{"compound": "α-Al2O3", "space_group": "R-3c", "system": "Ga on Al's site next to interstitial O, charge +1, spin 1/2, about C1 symmetry, nucleus: O with 1 O at 1.32 Å and 1 Al at 1.77 Å, part of the defect and with the most spin", "method": "r2SCAN on HSE06 geometries", "remark": "in a test radical the isotropic part was over 25% off the all-electron value", "¹⁷O isotropic hyperfine coupling constant [MHz]": -63.2, "axial component of the ¹⁷O hyperfine tensor, (A∥ − A_iso)/2 [MHz]": -90.3}
{"compound": "amorphous GeSe2", "system": "one HF molecule", "method": "transition-state theory on r2SCAN+rVV10", "remark": "not checked against measurements; a learned potential made the glass; uncertain by an order of magnitude or more; a real film may be far more permeable; in some cells a lower path may be missing, or what the saddle joins is unconfirmed, or the top is approximate, as no saddle converged", "log10 permeability in mol/(m s Pa) at 200 °C (dilute-gas limit, median of 5 cells)": -15.0, "log10 permeability in mol/(m s Pa) at 400 °C (dilute-gas limit, median of 5 cells)": -14.9}
{"compound": "interstitial N inside the layer in free-standing monolayer InSe", "method": "HSE", "remark": "such values missed their lab check", "(0/+) defect level above the top of the valence band [eV]": 0.49, "(0/+) defect level below the bottom of the conduction band [eV]": 1.78, "ε(+1/0) vs. vacuum [eV]": -5.95, "(-/0) defect level above the top of the valence band [eV]": 1.31, "(-/0) defect level below the bottom of the conduction band [eV]": 0.96, "ε(0/-1) vs. vacuum [eV]": -5.12}
{"compound": "Co", "space_group": "Fm-3m", "system": "in shear on (111) along [-1-12], other stresses relaxed", "method": "r²SCAN", "true stress in shear at 1.4% strain [GPa]": 1.08, "true stress in shear at 3.5% strain [GPa]": 2.93, "true stress in shear at 7% strain [GPa]": 6.19, "true stress in shear at 10.5% strain [GPa]": 9.54, "true stress in shear at 14% strain [GPa]": 12.7}
{"compound": "a 4-atom Nb cluster on TiN(111), with a full layer of O in the places of the next N", "system": "lowest flat-lying form", "method": "r2SCAN+rVV10", "remark": "an idealized termination; the flat form isn't level", "shortest intracluster Nb–Nb distance [angstrom]": 2.33, "distance to the nearest surface O atom [angstrom]": 2.00, "sum of the Bader charges of the cluster atoms [e]": 3.31, "cluster-projected net spin moment, Hirshfeld scheme [Bohr magnetons]": 0.4, "cluster adhesion energy referenced to the unrelaxed gas-phase cluster in its supported shape (positive means bound) [eV]": 10.27}
{"compound": "OH-terminated α-cristobalite SiO₂(101) bearing 4.9 single Si–OH groups per square nanometer", "system": "N atom (in C6H19N3OTa; bonded to 2 C and Ta; N-C 1.46 Å, N-Ta 1.98 Å; one of 2 alike) of the adsorbed product of the step O-Ta(NMe2)4* + H2O → O-Ta(NMe2)3(OH)* + HNMe2 (earlier: Ta(NMe2)5 binds at O-H and loses NMe2 as HNMe2), areal coverage of 0.61 per square nanometer", "method": "HSE06 ΔSCF on r2SCAN+rVV10 geometries", "remark": "not checked against measurements; the product may have lower forms", "N 1s BE shift, ref. N bonded to 2 C and Ta in gaseous Ta(NMe2)5, averaged over 5 such atoms [eV]": 1.15}
{"compound": "GeAsSe", "space_group": "Pnna", "system": "Mnᵢ defect, optimal growth conditions for doping, Mn at -1.49 eV on a chemical-potential scale where the pure element is 0", "method": "r2SCAN+rVV10 with HSE06 band edges", "remark": "a lower state may be missing; the defect may not keep this charge in a larger cell; not checked against measurements", "formation energy (charge -4, Fermi level at VBM) [eV]": 11.13}
{"compound": "Ti_Ni at the Σ3 (111)[11̄0] STGB in fluorite-structured NiSi₂", "system": "1 solute atom per 0.88 nm²", "method": "GGA-PBEsol", "remark": "not checked against measurements; a lower, rearranged form isn't counted", "Δ(2γ_int) per solute atom in the Rice-Wang model, solute at its most stable site on either fracture surface (negative = embrittling) [eV]": 1.04}
{"compound": "2×1-reconstructed Si(100) with each dimer atom terminated by one H", "system": "reaction Si-H* + FeCp2 → Si-Fe(C5H5)* + CpH (ligand exchange on a hydrogen-ended surface), lateral cell area of 1.18 nm²", "method": "transition-state theory on HSE06-D3(BJ)//r2SCAN+rVV10 with a ωB97M-V cluster correction", "remark": "not checked against measurements; a spin crossing wasn't calculated; the products lie above the transition state", "log10(k/s⁻¹) from the adsorbed state at 100 °C": -18.2, "log10(k/s⁻¹) from the adsorbed state at 200 °C": -11.5, "log10(k/s⁻¹) from the adsorbed state at 300 °C": -7.2, "log10(k/s⁻¹) from the adsorbed state at 400 °C": -4.1}
{"compound": "amorphous Ga-Zn oxide (Ga:Zn = 5:1)", "system": "Ga atom (bonded to 5 O; to 4 O without the defect; 3.61 Å from the defect) at interstitial H (charge +1; as a hydroxyl; nearest metals Ga at 2.3 Å, Ga at 2.4 Å, Ga at 2.7 Å, Ga at 2.9 Å and Ga at 3.1 Å)", "method": "LAK on r2SCAN geometries", "remark": "such values missed their lab check; a learned potential made the glass", "⁷¹Ga quadrupole coupling C_Q (eQV_zz/h) [MHz]": -17.2}
{"compound": "hydroxyl-terminated wurtzite ZnO(0001) with bridging OH at a surface density of 5.6 nm⁻²", "system": "surface Zn atom (bonded to 4 O; 1.3 Å below the adsorbate-free surface's top heavy atom; one of 2 alike) beside intact adsorbed CO2, areal coverage of 0.92 per square nanometer", "method": "r2SCAN ΔSCF on r2SCAN+rVV10 geometries", "remark": "the slab has an unscreened polarization field; the slab's own field lowers the top's lines by roughly 0.2 eV against the substrate's; a bond of the surface opens", "Zn 2p3/2 binding energy shift relative to the substrate peak [eV]": 0.44, "Zn 2p3/2 XPS shift due to initial-state effects, measured from the substrate's own peak [eV]": 0.24}
{"compound": "gaseous La(iPr)2", "system": "name: diisopropyllanthanum", "method": "ωB97M-V//ωB97X-D3(BJ)", "remark": "not checked against measurements", "EA (adiabatic) [eV]": 0.50}
{"compound": "RuH(O)F₃ + BH₃ → RuH₂(O)F₂ + BH₂F (gas-phase ligand exchange)", "method": "ωB97M-V//ωB97X-D3(BJ)", "remark": "not checked against measurements; a species has a lower, rearranged form", "heat of reaction ΔH at 298 K [kJ mol⁻¹]": -193.8, "Gibbs free energy change for the reaction at 100 °C and 1 bar [kJ mol⁻¹]": -200.3, "Gibbs free energy change for the reaction at 200 °C and 1 bar [kJ mol⁻¹]": -202.0, "Gibbs free energy change for the reaction at 300 °C and 1 bar [kJ mol⁻¹]": -203.6, "Gibbs free energy change for the reaction at 400 °C and 1 bar [kJ mol⁻¹]": -205.1}
{"compound": "reaction H₂O + Ge(OH)₃(NHGeF₃) → Ge(OH)₃(NH₂) + GeF₃(OH) in aqueous solution", "system": "in pure water, 1 M undissociated molecules, continuum solvation only", "method": "DLPNO-CCSD(T)/CBS//B3LYP-D4 plus ωB97M-V/SMD solvation", "remark": "checked against only a few measurements", "change in Gibbs energy on reaction at 25 °C [kJ mol⁻¹]": -5.9}
{"compound": "adsorbed O atom on NiSi(010) with mixed Ni–Si termination", "system": "axes b < a < c, the most weakly bound atom of an adsorbed layer of 5.2 O atoms/nm² (3 per cell), with the others left on the surface, most stable site", "method": "rev-vdW-DF2", "ν_min(O) (lowest of 3 modes, fixed host) [cm^-1]": 221, "median of the three oxygen vibration frequencies in the rigid-lattice approximation [cm^-1]": 432, "ν_max(O) (highest of 3 modes, fixed host) [cm^-1]": 583}
{"compound": "tetragonal (P42/nmc) phase of Hf₀.₅Zr₀.₅O₂ doped with Sr on 3.12% of cation sites, with 1.56% of the O sites vacant for charge compensation", "system": "Zr₁₆Hf₁₅SrO₆₃ SQS supercell, one configuration, matched to the polar phase's (111) plane at +1% biaxial strain, own lowest-energy orientation", "method": "DFT-LDA", "remark": "the same calculation in r2SCAN+rVV10 missed its lab check", "energy relative to the polar o-phase (Pca2_1) film [meV per formula unit]": 21.3}